Simulation summary

* amorphous In-Ga oxide (In:Ga = 1:1), O atom (bonded to 1 In and 2 Ga; 3.98 Å from the defect) at an O vacancy holding two H (charge +2; as one H on metal and a hydroxyl; the missing O was bonded to 3 In and 1 Ga; nearest metals In at 2.0 Å, In at 2.2 Å, Ga at 2.4 Å, In at 2.8 Å and In at 3.8 Å): HSE06 on r2SCAN geometries (remark: such values missed their lab check; a learned potential made the glass) ¹⁷O quadrupolar coupling constant C_Q 6.02 MHz
* α-quartz silica [P3$_2$21], complex of substitutional S on the O site and substitutional Zr on the Si site (S$_{\mathrm{O}}$–Zr$_{\mathrm{Si}}$), charge +1, spin 1/2, about C1 symmetry, nucleus: O with 2 Si at 1.60 to 1.62 Å, 3.05 Å from the atom with the most spin, the higher in isotropic coupling's size of 2 such: DD-PBE0 on HSE06 geometries isotropic ¹⁷O hyperfine constant A$_{iso}$ -3.06 MHz, anisotropic part b of the ¹⁷O hyperfine interaction (A∥ = a$_{iso}$ + 2b) -3.57 MHz, e²qQ/h for ¹⁷O -5.45 MHz, net spin within the atom's Voronoi cell 0.020 electrons
* amorphous oxide of Ga and Zn in the atomic ratio 1:1, O atom (bonded to 2 Ga and 1 Zn; 2.91 Å from the defect) at an O vacancy (charge 0; the missing O was bonded to 2 Ga and 1 Zn; nearest metals Zn at 1.5 Å, Ga at 1.6 Å, Ga at 2.5 Å, Zn at 3.0 Å and Ga at 3.3 Å): LAK on r2SCAN geometries (remark: such values missed their lab check; a learned potential made the glass) ¹⁷O quadrupolar coupling constant C_Q 4.24 MHz
* Si DB (3 N back-bonds) with B on the Si site, Si$_3$N$_4$ on polar Al$_{0.25}$Ga$_{0.75}$N, near-interface, 1.0 Å into the amorphous Si3N4 from interface 2, the N face, (000-1), of Al0.25Ga0.75N against Si3N4: r2SCAN (remark: one site in one model; shallow levels aren't counted) equilibrium defect charge state across the full band gap of Al$_{0.25}$Ga$_{0.75}$N 0.00 e
* amorphous oxide of In and Ga in the atomic ratio 1:5, O atom (neighbours Ga at 1.86 Å (which has 4 O), Ga at 1.92 Å (3 O), Ga at 1.98 Å (5 O); 2.4 Å from the defect) at an O vacancy (charge 0; the missing O was bonded to 1 In and 2 Ga; nearest metals In at 1.4 Å, Ga at 1.5 Å, Ga at 2.5 Å, In at 3.4 Å and Ga at 3.6 Å), 1 eV broadening, energy scale calibrated to ZnO's measured peak: r2SCAN with half a core hole (remark: not checked against measurements; a learned potential made the glass) X-ray absorption cross-section σ at O K-edge peak 1 of 2 1.26 Mb, O K-edge XAS peak cross-section (peak 2 of 2) 0.75 Mb
* titanium disilicide (TiSi$_2$) [Cmcm], C49 structure, axes a < c < b, in tension along [010], other stresses relaxed: RPBE σ$_{true}$ at 1% tensile strain 1.54 GPa, σ$_{true}$ at 2.5% tensile strain 3.65 GPa, σ$_{true}$ at 5% tensile strain 6.84 GPa, σ$_{true}$ at 7.5% tensile strain 9.57 GPa, σ$_{true}$ at 10% tensile strain 12.1 GPa, σ$_{true}$ at 12.5% tensile strain 14.2 GPa
* single Fe adatom at a square-microfacet (A-type) step on the Hf(0001) surface: transition-state theory on PBEsol (remark: the same calculation in r2SCAN+rVV10 missed its lab check on barriers; a lower route may have been missed; functionals disagree on its spin) single-path hop rate of a step-attached adatom along the step foot at 25 °C 0.00074 s⁻¹, single-path hop rate of a step-attached adatom along the step foot at 100 °C 1.1 s⁻¹, single-path hop rate of a step-attached adatom along the step foot at 250 °C 4600 s⁻¹, single-path hop rate of a step-attached adatom along the step foot at 400 °C 470000 s⁻¹
* bare Al(111), Ru atom (in O3Ru; bonded to 3 O, and to Al of the surface) of reacted RuO4 (split into O3Ru (on Al) and O (on Al)), coverage 0.91 per nm²: PBEsol ΔSCF on r2SCAN+rVV10 geometries (remark: its lab check passed, but had no case like this; its calibration, in a metal, may not carry over; other products may be lower; less sure for a transition metal in a compound) BE(Ru 3d5/2) relative to the Fermi edge with single-line experimental calibration 280.36 eV
* diffusion of the interstitial O along the (101)[010] symmetric tilt grain boundary in θ-CuAl2: RPBE (remark: not checked against measurements; a lower structure of the clean boundary exists) barrier height for diffusive migration along [010] 1.91 eV, barrier height for diffusive migration along [$\bar{1}$01] 1.91 eV, migration barrier along the easiest direction, referenced to bulk 0.84 eV, migration barrier in the easiest direction minus the bulk's, plus the segregation energy 0.34 eV
* non-crystalline Zr$_2$Al$_2$O$_7$, one triplet O2 molecule, at one cell's lowest site, centred 2.23 Å from the nearest atom of the undisturbed glass, closest contact O to O 2.29 Å: PBE0-D3(BJ) on r2SCAN+rVV10 geometries (remark: not checked against measurements; a learned potential made the glass; bonds of the glass change; the search can miss sites where the gas takes an electron or reacts) incorporation energy relative to the isolated gas species (negative if bound) 1.27 eV
* Se-substituted InGaZnO$_4$ (R3m, 11.1% of the Ga sublattice, 1.4×10²¹ cm⁻³), crystal with Ga and Zn in separate layers, periodic array of neutral dopants, at the undoped r2SCAN lattice, site symmetry m, no spin-orbit coupling: LAK on r2SCAN geometries (remark: not checked against measurements; another form is close in energy, and other methods may prefer it) calculated mean energy of the second-lowest minority-spin in-gap impurity band relative to the VBM 2.26 eV, calculated energy of the bottom of the second-lowest minority-spin in-gap impurity band above the valence-band maximum 2.20 eV, calculated E$_{top}$ − E$_{VBM}$ of the second-lowest minority-spin impurity band in the gap 2.28 eV, filling of the second-lowest minority-spin impurity band in the gap 0.0 %, Se character of the second-lowest minority-spin in-gap impurity band 52 %, projected weight on the selenium dopant's neighbours of the second-lowest minority-spin impurity band in the band gap 30 %
* Mo [Im-3m], Rh on Mo's site at the ⟨100⟩ edge dislocation, Burgers vector ⟨100⟩, line along ⟨011⟩, glide plane (011), one defect per 8.9 Å of line: r2SCAN on PBEsol geometries (remark: this method missed its lab check in other metals) dislocation binding energy E$_b$ (E$_b$ > 0 means attraction) 1.49 eV
* the aqueous cleavage of the In-N bond of InCl2(H2O)-NH2 (a cluster model of InN) by HF, 3 further explicit waters, etchant at 1 mol/L, a path on which the metal first binds the new group: LC-ωPBE-D3(BJ)/SMD//B3LYP-D4 (remark: this method missed its lab check; includes the metal's uptake of water; the metal may hold too few waters) ΔG$_{PC}$ relative to isolated reactants (T = 25 °C) -8.2 kJ mol⁻¹
* α-Ga2O3 (R-3c) with Mo on 6.25% of the Ga sites (2.6×10²¹ cm⁻³), periodic array of neutral dopants, at the undoped r2SCAN lattice, no spin-orbit coupling: r2SCAN (remark: not checked against measurements; other states lie between the host-like edges) calculated Δ(E$_C$ − E$_V$) on doping for the host-like band edges 0.287 eV
* In-Ga-Zn oxide (amorphous, 4:1:1 metal atomic ratio), O atom (bonded to 1 In, 1 Ga and 1 Zn; to 1 In, 1 Ga and 2 Zn without the defect; 3.91 Å from the defect) at interstitial H (charge +1; as a hydroxyl; nearest metals Ga at 2.3 Å, Ga at 2.6 Å, In at 2.7 Å, Zn at 3.2 Å and In at 3.2 Å): r2SCAN (remark: such values missed their lab check; a learned potential made the glass) ¹⁷O quadrupolar coupling constant C_Q -2.88 MHz, quadrupolar asymmetry parameter η$_Q$ 0.81
* hexagonal gallium nitride, complex of substitutional P on the N site and substitutional P on the N site (P$_{\mathrm{N}}$–P$_{\mathrm{N}}$), charge +1, spin 1/2, about Cs symmetry, nucleus: Ga with 3 N at 1.92 Å and 1 P at 2.29 Å, 2.29 Å from the atom with the most spin, mean of 2 alike: HSE06 (remark: this charge is never the stable one; the isotropic part lacks core polarization) ⁶⁹Ga principal hyperfine coupling constant (smallest in magnitude) 22.1 MHz, ⁶⁹Ga principal hyperfine coupling constant (second largest in magnitude) 23.4 MHz, ⁶⁹Ga principal hyperfine coupling constant (largest in magnitude) 93.2 MHz